Computed values

compound; space group; system; functional; remark; result
Pca2₁ ZrO₂ with 3.12% Sr on cation sites, compensated by vacancies on 1.56% of O sites; -; εxx = εyy = +2% referred to the polar phase's (001) plane, this phase's own lowest-energy orientation, one SQS realization, Zr₃₁SrO₆₃; r²SCAN+rVV10; -; "volume per cation site 34.86 Å³; mean in-plane stress (positive if tensile) 5.4 GPa"
the gas-phase reaction AlH2(SiH3) → AlH2 + SiH3; -; -; a collision-limit estimate on PBE0-D3(BJ); not checked against measurements; "log10 of an upper bound on the high-pressure rate constant in s⁻¹ (200 °C) -14.3; log10 of an upper bound on the high-pressure rate constant in s⁻¹ (300 °C) -8.9; log10 of an upper bound on the high-pressure rate constant in s⁻¹ (400 °C) -5.2"
single Rh adatom on monolayer h-BN; -; no reaction with the surface; rev-vdW-DF2; the same calculation in r2SCAN+rVV10 missed its lab check; binding energy against the free atom (positive if bound) 1.36 eV
a-In-Zn-O (In:Zn = 5:1) containing an H_i defect; -; sample average; HSE06; "a learned potential made the glass; the activation energy is too high, to judge by measurements"; long-range migration barrier from the deepest site (charge +1) 1.30 eV
cubic TiC; Fm3̄m, cubic; Ni solute, rich conditions defined by equilibrium with the elemental solids or by vacancy formation energies falling to zero, other intermetallic or compound phases disregarded; r2SCAN; this method missed its lab check; "equilibrium activation energy of diffusion by C vacancies, from its most stable site (Ti-rich) 2.15 eV; equilibrium activation energy of diffusion by C vacancies, from its most stable site (C-rich) 3.82 eV"
gaseous Si(CF3)4; -; name: tetrakis(trifluoromethyl)silane; ωB97X-D3(BJ); -; zero-point energy 1.595 eV
CCHCHC(CH)CHC(ads) → CCHCHC(C)CHC(ads) + H(ads) on the Ru(0001) surface; -; -; optB88-vdW//rev-vdW-DF2; not checked against measurements; reaction energy (each species adsorbed separately) -0.18 eV
hydrogen interstitial (H_i) in a-In-Ga-Zn-O with In:Ga:Zn = 4:1:1; -; structure 5, 174 atoms per cell; HSE06 (relaxed in HSE06) + transition-state theory with r²SCAN prefactors; "a learned potential made the glass; the activation energy is too high, to judge by measurements"; "activation energy of the defect's diffusivity (charge +1, 100 to 400 °C) 1.30 eV; log10 of the diffusivity's Arrhenius prefactor in cm²/s (charge +1, 100 to 400 °C) -2.2"